HSE06 + spin-orbit coupling run on orthorhombic Sb2Se3, n-type conduction finished: Seebeck coefficient at 600 K (doping 1e+18 per cm³) = -579 μV/K, Seebeck coefficient at 600 K (doping 1e+19 per cm³) = -381 μV/K, Seebeck coefficient at 600 K (doping 1e+20 per cm³) = -188 μV/K, Seebeck coefficient at 600 K (doping 1e+21 per cm³) = -46 μV/K
r2SCAN + spin-orbit coupling run on Ag2SrBaP2 (space group P-3m1, #164), n-type conduction (remark: The undoped crystal's own electrons and holes change the coefficient by 10 μV/K or more up to 10¹⁹ per cm³ at 600 K and up to 10²⁰ at 900 K, and the second set's often at heavier doping and lower temperature too. Those values, of which some even have their sign reversed, hang on the gap, and on giving electrons and holes the same relaxation time. r2SCAN usually makes a gap too narrow. HSE06 gives these bands a gap of 0.72 eV) finished: Seebeck coefficient at 600 K (doping 1e+18 per cm³) = 97 μV/K, Seebeck coefficient at 600 K (doping 1e+19 per cm³) = -384 μV/K, Seebeck coefficient at 600 K (doping 1e+20 per cm³) = -295 μV/K, Seebeck coefficient at 600 K (doping 1e+21 per cm³) = -107 μV/K
r2SCAN + spin-orbit coupling run on HgGeS (space group Pmmn, #59), p-type carriers (remark: The undoped crystal's own electrons and holes change the coefficient by 10 μV/K or more up to 10²⁰ per cm³ at 300 K, up to 10²⁰ at 600 K and up to 10²⁰ at 900 K, and the second set's often at heavier doping and lower temperature too. Those values, of which some even have their sign reversed, hang on the overlap, and on giving electrons and holes the same relaxation time. r2SCAN can close a real gap. HSE06 gives these bands no gap) finished: Seebeck coefficient at 600 K (doping 1e+18 per cm³) = -14 μV/K, Seebeck coefficient at 600 K (doping 1e+19 per cm³) = -12 μV/K, Seebeck coefficient at 600 K (doping 1e+20 per cm³) = 3 μV/K, Seebeck coefficient at 600 K (doping 1e+21 per cm³) = 38 μV/K
r2SCAN + spin-orbit coupling run on WY2Ba3O9 (space group P-3m1, #164), n-type conduction finished: Seebeck coefficient at 600 K (doping 1e+18 per cm³) = -736 μV/K, Seebeck coefficient at 600 K (doping 1e+19 per cm³) = -538 μV/K, Seebeck coefficient at 600 K (doping 1e+20 per cm³) = -343 μV/K, Seebeck coefficient at 600 K (doping 1e+21 per cm³) = -158 μV/K
r2SCAN + spin-orbit coupling run on SmTlSe2 (space group R-3m, #166), p-type carriers finished: Seebeck coefficient at 600 K (doping 1e+18 per cm³) = 426 μV/K, Seebeck coefficient at 600 K (doping 1e+19 per cm³) = 235 μV/K, Seebeck coefficient at 600 K (doping 1e+20 per cm³) = 88 μV/K
HSE06 + spin-orbit coupling run on BaSb3 (space group C2/m), holes finished: Seebeck coefficient at 600 K (doping 1e+18 per cm³) = 4 μV/K, Seebeck coefficient at 600 K (doping 1e+19 per cm³) = 4 μV/K, Seebeck coefficient at 600 K (doping 1e+20 per cm³) = 8 μV/K, Seebeck coefficient at 600 K (doping 1e+21 per cm³) = 13 μV/K
HSE06 + spin-orbit coupling run on thortveitite-type Mg2As2O7, p-type carriers finished: Seebeck coefficient at 600 K (doping 1e+18 per cm³) = 756 μV/K, Seebeck coefficient at 600 K (doping 1e+19 per cm³) = 558 μV/K, Seebeck coefficient at 600 K (doping 1e+20 per cm³) = 362 μV/K, Seebeck coefficient at 600 K (doping 1e+21 per cm³) = 183 μV/K
HSE06 + spin-orbit coupling run on SrGeTeO6 (space group P312, #149), n-type conduction finished: Seebeck coefficient at 600 K (doping 1e+18 per cm³) = -487 μV/K, Seebeck coefficient at 600 K (doping 1e+19 per cm³) = -292 μV/K, Seebeck coefficient at 600 K (doping 1e+20 per cm³) = -120 μV/K
HSE06 + spin-orbit coupling run on double perovskite ReBa2NaO6, n-type conduction finished: Seebeck coefficient at 600 K (doping 1e+18 per cm³) = -691 μV/K, Seebeck coefficient at 600 K (doping 1e+19 per cm³) = -493 μV/K, Seebeck coefficient at 600 K (doping 1e+20 per cm³) = -297 μV/K, Seebeck coefficient at 600 K (doping 1e+21 per cm³) = -120 μV/K
r2SCAN + spin-orbit coupling run on Ag2Ga2Te3Se (space group C2), electrons (remark: The undoped crystal's own electrons and holes change the coefficient by 10 μV/K or more up to 10¹⁸ per cm³ at 900 K, and the second set's often at heavier doping and lower temperature too. Those values hang on the gap, and on giving electrons and holes the same relaxation time. r2SCAN usually makes a gap too narrow. HSE06 gives these bands a gap of 1.11 eV) finished: Seebeck coefficient at 600 K (doping 1e+18 per cm³) = -280 μV/K, Seebeck coefficient at 600 K (doping 1e+19 per cm³) = -119 μV/K, Seebeck coefficient at 600 K (doping 1e+20 per cm³) = -60 μV/K
HSE06 + spin-orbit coupling run on Sn2Hg3Ag4Se9 (space group P1, #1), p-type carriers finished: Seebeck coefficient at 600 K (doping 1e+18 per cm³) = 626 μV/K, Seebeck coefficient at 600 K (doping 1e+19 per cm³) = 430 μV/K, Seebeck coefficient at 600 K (doping 1e+20 per cm³) = 246 μV/K, Seebeck coefficient at 600 K (doping 1e+21 per cm³) = 108 μV/K
r2SCAN + spin-orbit coupling run on Nb2MgO6 (space group P42/mnm, #136), p-type carriers finished: Seebeck coefficient at 600 K (doping 1e+18 per cm³) = 667 μV/K, Seebeck coefficient at 600 K (doping 1e+19 per cm³) = 469 μV/K, Seebeck coefficient at 600 K (doping 1e+20 per cm³) = 274 μV/K, Seebeck coefficient at 600 K (doping 1e+21 per cm³) = 105 μV/K
HSE06 + spin-orbit coupling run on TiBa2Se3S (space group Immm, #71), p-type carriers finished: Seebeck coefficient at 600 K (doping 1e+18 per cm³) = -67 μV/K, Seebeck coefficient at 600 K (doping 1e+19 per cm³) = 362 μV/K, Seebeck coefficient at 600 K (doping 1e+20 per cm³) = 252 μV/K, Seebeck coefficient at 600 K (doping 1e+21 per cm³) = 105 μV/K
HSE06 + spin-orbit coupling run on IrLaBa3O6 (space group R-3c, #167), n-type conduction finished: Seebeck coefficient at 600 K (doping 1e+18 per cm³) = -633 μV/K, Seebeck coefficient at 600 K (doping 1e+19 per cm³) = -435 μV/K, Seebeck coefficient at 600 K (doping 1e+20 per cm³) = -240 μV/K, Seebeck coefficient at 600 K (doping 1e+21 per cm³) = -75 μV/K
HSE06 + spin-orbit coupling run on Sn2CsBr5 (space group I4/mcm, #140), p-type carriers finished: Seebeck coefficient at 600 K (doping 1e+18 per cm³) = 764 μV/K, Seebeck coefficient at 600 K (doping 1e+19 per cm³) = 565 μV/K, Seebeck coefficient at 600 K (doping 1e+20 per cm³) = 367 μV/K, Seebeck coefficient at 600 K (doping 1e+21 per cm³) = 170 μV/K
HSE06 + spin-orbit coupling run on C2H18N8O8P2 (space group P-1), electrons finished: Seebeck coefficient at 600 K (doping 1e+18 per cm³) = -586 μV/K, Seebeck coefficient at 600 K (doping 1e+19 per cm³) = -390 μV/K, Seebeck coefficient at 600 K (doping 1e+20 per cm³) = -207 μV/K, Seebeck coefficient at 600 K (doping 1e+21 per cm³) = -84 μV/K
HSE06 + spin-orbit coupling run on SnZn2GeAs4 (space group I-4, #82), p-type carriers finished: Seebeck coefficient at 600 K (doping 1e+18 per cm³) = 544 μV/K, Seebeck coefficient at 600 K (doping 1e+19 per cm³) = 348 μV/K, Seebeck coefficient at 600 K (doping 1e+20 per cm³) = 176 μV/K, Seebeck coefficient at 600 K (doping 1e+21 per cm³) = 72 μV/K
r2SCAN + spin-orbit coupling run on Sb4Te3Se3 (space group Cm), electrons (remark: The undoped crystal's own electrons and holes change the coefficient by 10 μV/K or more up to 10¹⁸ per cm³ at 300 K, up to 10¹⁹ at 600 K and up to 10¹⁹ at 900 K, and the second set's often at heavier doping and lower temperature too. Those values, of which some even have their sign reversed, hang on the gap, and on giving electrons and holes the same relaxation time. r2SCAN usually makes a gap too narrow. HSE06 gives these bands a gap of 0.06 eV) finished: Seebeck coefficient at 600 K (doping 1e+18 per cm³) = 1 μV/K, Seebeck coefficient at 600 K (doping 1e+19 per cm³) = -138 μV/K, Seebeck coefficient at 600 K (doping 1e+20 per cm³) = -110 μV/K
r2SCAN + spin-orbit coupling run on berlinite (AlPO4), n-type conduction finished: Seebeck coefficient at 600 K (doping 1e+18 per cm³) = -496 μV/K, Seebeck coefficient at 600 K (doping 1e+19 per cm³) = -301 μV/K, Seebeck coefficient at 600 K (doping 1e+20 per cm³) = -127 μV/K
HSE06 + spin-orbit coupling run on D022 Al3Ta (space group I4/mmm, #139), n-type conduction finished: Seebeck coefficient at 600 K (doping 1e+18 per cm³) = -6 μV/K, Seebeck coefficient at 600 K (doping 1e+19 per cm³) = -7 μV/K, Seebeck coefficient at 600 K (doping 1e+20 per cm³) = -11 μV/K, Seebeck coefficient at 600 K (doping 1e+21 per cm³) = -21 μV/K
r2SCAN + spin-orbit coupling run on KMo3S3 (space group P63/m), holes (remark: The undoped crystal's own electrons and holes change the coefficient by 10 μV/K or more up to 10²⁰ per cm³ at 300 K, up to 10²⁰ at 600 K and up to 10²⁰ at 900 K, and the second set's often at heavier doping and lower temperature too. Those values, of which some even have their sign reversed, hang on the overlap, and on giving electrons and holes the same relaxation time. r2SCAN can close a real gap. HSE06 gives these bands no gap) finished: Seebeck coefficient at 600 K (doping 1e+18 per cm³) = -2 μV/K, Seebeck coefficient at 600 K (doping 1e+19 per cm³) = -1 μV/K, Seebeck coefficient at 600 K (doping 1e+20 per cm³) = 4 μV/K
HSE06 + spin-orbit coupling run on rhombohedral AgBiSe2 (space group R-3m), holes finished: Seebeck coefficient at 600 K (doping 1e+18 per cm³) = 300 μV/K, Seebeck coefficient at 600 K (doping 1e+19 per cm³) = 459 μV/K, Seebeck coefficient at 600 K (doping 1e+20 per cm³) = 281 μV/K, Seebeck coefficient at 600 K (doping 1e+21 per cm³) = 114 μV/K
r2SCAN + spin-orbit coupling run on CuAlCl4 (space group P-42c), electrons finished: Seebeck coefficient at 600 K (doping 1e+18 per cm³) = -472 μV/K, Seebeck coefficient at 600 K (doping 1e+19 per cm³) = -277 μV/K, Seebeck coefficient at 600 K (doping 1e+20 per cm³) = -109 μV/K
HSE06 + spin-orbit coupling run on ZnCd2Te2Se (space group Cmc21, #36), p-type carriers finished: Seebeck coefficient at 600 K (doping 1e+18 per cm³) = 547 μV/K, Seebeck coefficient at 600 K (doping 1e+19 per cm³) = 354 μV/K, Seebeck coefficient at 600 K (doping 1e+20 per cm³) = 187 μV/K, Seebeck coefficient at 600 K (doping 1e+21 per cm³) = 60 μV/K